DFT results

CuAg3Cd2Ge2Se4Te4 (#1) by HSE06 -> energy of mixing from Ag2CdGeSe2Te2 and Cu2CdGeSe2Te2 in the C2 structure 4.214 meV/atom